Computed values

Calculations on a single N adatom on monolayer MoS2 with r2SCAN+rVV10 yield an adatom–S bond length (shortest) at the lowest-barrier diffusion transition state of 1.72 angstrom, an adatom z coordinate at the saddle point of the easiest hop, with the clean surface's topmost atom at z = 0 of 1.15 angstrom, a net Bader charge at the saddle point of the lowest-energy hopping path of -0.80 e and an adatom spin moment magnitude (Hirshfeld) at the lowest-barrier hopping saddle point of 0.24 μ_B.